When CaZnSi (space group P-6m2, hexagonal) is calculated with r2SCAN, the formation energy is -0.49 eV per atom.
When Gd3Ag3Si2Ge (space group P-62m, hexagonal) is calculated with HSE06, the formation energy is -0.63 eV per atom.
We ran PET-OMat-S (machine-learned potential) on HfCo6Ge6 (space group P6/mmm, hexagonal) and found that its formation energy is -0.31 eV per atom.
We ran PBEsol on Ti4InC2O (space group P-6m2, hexagonal) and found that its formation energy is -1.32 eV per atom.